ordered PbCd₃Se₂Te₀.₅S₁.₅ (Fmm2)
functional: WC
remark: doubtful: it includes the strain energy of another functional's geometry
enthalpy of mixing ΔH_mix from the Pmm2 end members PbCd₃Se₂Te₂ and PbCd₃Se₂S₂: 1.736 meV per atom

CaAg2Sn2 (Fmmm)
functional: PBEsol
N(E) within ~0.4 eV of E_F: 0.369 states/eV per atom

Sc4GeC2Bi (P-6m2), B substituting for C, 1 in 8
functional: r2SCAN
remark: doubtful: the cells may differ in a second way, such as a distortion that only some of them made, so their differences needn't come from the stated change
substitution energy: 1.6 eV

La₂Ni₄GaSi₃ (P4̄m2), La_Ni[0] (site 3 of 3), 30-atom cell
functional: TM
N(E) within ~0.4 eV of E_F: 0.637 states/eV per atom

alpha-GaBr2 (Pnna)
functional: SevenNet-0 (machine-learned potential)
formation enthalpy: -0.9 eV per atom

ordered In₃Se₁.₅S₂.₅ (R3m), N_S (site 1 of 3), 1 in 10
functional: r2SCAN+D4+SOC
remark: doubtful: it includes the strain energy of another functional's geometry
substitution energy: 1.1 eV

Mg₆Pt₅Ag, thin (001)-oriented layer, about 14 Å thick ({101} on the underlying tetragonal axes)
functional: r2SCAN
N(E) within ~0.2 eV of E_F: 0.269 states/eV per atom

Ge₂Te₃ (R3̄m), freestanding sheet, 1 layer
functional: r2SCAN+rVV10
N(E) within ~0.2 eV of E_F: 0.552 states/eV per atom

Fe4Co (Fmmm), (010) surface, 7.9 Å film
functional: r2SCAN
nearest-neighbor distance averaged over all atoms: 2.429 angstrom
film thickness t from the outermost nuclear positions: 6.083 angstrom
shortest interatomic distance d_min: 2.370 angstrom

FeHgO (C2/m)
functional: PBEsol
formation enthalpy: -0.5 eV per atom

Ba₂MgAu (R3m), (112̄0) slab, 4.7 Å film
functional: r2SCAN
surface energy γ: 0.4 J/m^2

Cs₄AsI (R3̄m), V_As[0], 24-atom cell, from the pure elements
functional: PET-MAD-S 1.6 (machine-learned potential)
E_f: 2.4 eV

Y2IrNi (Fm-3m), (110) surface, 11.9 Å film
functional: MACE-MPA-0 (machine-learned potential)
surface energy γ: 1.1 J/m^2

La₂CoCuO₆ (R3̄), (112̄0) slab, 10.9 Å film
functional: BEEF-vdW
remark: doubtful: it includes the strain energy of another functional's geometry
surface energy γ: 0.9 J/m^2

Ni₂ZnAl₂ (P4/mbm), Li_Zn, 12.5% Li
functional: r2SCAN
N(E) within ~0.4 eV of E_F: 0.269 states/eV per atom

CaInAlS4 (Cmcm), neutral Ca-on-In antisite, 28-atom cell
functional: HSE06
calculated largest E_g near the Fermi energy: 2.123 eV
calculated E_gap (HOMO-LUMO): 0.000 eV

FeCo₆NiPd (Cm)
functional: optB88-vdW
magnetization M: 1.5 μ_B/atom

Ga4AlAs5 (I-4), Sn substituting for Al, 1 in 4
functional: optB88-vdW
remark: doubtful: it includes the strain energy of another functional's geometry
substitution energy: 1.4 eV

Y₂HfPt₃Si₄ (P4̄m2), V_Y[0], 30-atom cell, from the pure elements
functional: HSE06
remark: doubtful: it includes the strain energy of another functional's geometry
E_f: 4.7 eV

ordered Sn₀.₃Ge₀.₃Si₀.₄ (Cm), V_Ge[0] (next to 1 Ge and 3 Si), 30-atom cell
functional: PBEsol
N(E) within ~0.4 eV of E_F: 0.236 states/eV per atom

TaSn2 (P6422), (0001) surface, 7.4 Å film
functional: r2SCAN
nearest-neighbor distance averaged over all atoms: 2.844 angstrom
film thickness t from the outermost nuclear positions: 5.331 angstrom
shortest interatomic distance d_min: 2.742 angstrom

Ag₂HgGeSe₃Te (Cm), (010) slab, 4.2 Å film
functional: HSE12
calculated energy gap: 2.8 eV

In₂BiSbO₈ (Immm)
functional: r2SCAN
enthalpy of mixing ΔH_mix from the Cmmm end members InBiO₄ and InSbO₄: 2.507 meV per atom

Ta₃Nb₄Rh (P4/mmm), (110) slab, 4.6 Å film
functional: r2SCAN
surface energy γ: 2.4 J/m^2